First-principles data

compound & space group & functional & remark & magnetization M [μB/atom] \\
\hline
GdCrO3 & Pnma & r2SCAN & the magnetic order is undecided & 0.00 \\
Lu2Zr2O7 & C2/m & PBE0 & - & 0.00 \\
WMo2MnB4 & Amm2, No. 38 & r2SCAN & - & 0.30 \\
Sc2NS & P63/mmc, No. 194 & r2SCAN & - & 0.00 \\
Ag2TiO3 (silver titanate) & C2/c, No. 15 & HSEsol & - & 0.00 \\
LiMnP2O7 & P21, No. 4 & r2SCAN+U & - & 0.36 \\
NaGaW2O8 & P2/c, No. 13 & HSE06 & - & 0.00 \\
Rh5Cu & P4/mmm, No. 123 & vdW-DF-cx & - & 0.00 \\
PbCu2SiS4 & P3221, No. 154 & r2SCAN & - & 0.00 \\
Pd5Au3 & Cmmm & r2SCAN & - & 0.00 \\
Tl2Se3 (thallium(III) selenide) & P21/c, No. 14 & optB86b-vdW & - & 0.00 \\
perfluoropentacene (C22F14) & P21/c & r2SCAN+D4 & - & 0.00 \\
LaAl2Si2 & P-3m1, No. 164 & r2SCAN & - & 0.00 \\
β-gallium(II) sulfide & P63/mmc, No. 194 & optB86b-vdW & - & 0.00 \\
ZrNiSi & Pnma, No. 62 & r2SCAN & - & 0.00 \\
Sr2GdRuO6 & P21/c & r2SCAN & - & 0.00 \\
Sc4PtTe & Pnma, No. 62 & r2SCAN & - & 0.00 \\
YScAl2C2O2 & R-3m, No. 166 & r2SCAN & - & 0.00 \\
Ho11Ni4Al9 & Cmmm, No. 65 & r2SCAN & 4f moments left out & 0.00 \\
Ba4GaO & P21/m, No. 11 & rev-vdW-DF2 & - & 0.00 \\
Cd2SnO4 (cadmium orthostannate) & Pbam, No. 55 & HSE06 & - & 0.00 \\
CuNbO3 & C2/m, No. 12 & r2SCAN+rVV10 & - & 0.00 \\
Sr(SH)I & P63mc, No. 186 & HSE06+D3 & - & 0.00 \\
Cu2NiO3 & Pmmn, No. 59 & r2SCAN & - & 0.00 \\
Ta3Nb & Fm-3m & r2SCAN+rVV10 & - & 0.00 \\
WAl5 & P6322, No. 182 & r2SCAN & - & 0.00 \\
Li4TaNb3O12 & R3, No. 146 & HSE06 & - & 0.00 \\
Ag2ZnSiTe4 & I-4, No. 82 & HSE06 & - & 0.00 \\
CuAl2Se3I & Cm, No. 8 & HSE06 & - & 0.00 \\
BiSeCl (bismuth selenochloride) & Pnma, No. 62 & r2SCAN+rVV10 & - & 0.00 \\
rock-salt ScSb & Fm-3m & r2SCAN+rVV10 & - & 0.00 \\
InSI & I41/a & HSE06 & - & 0.00 \\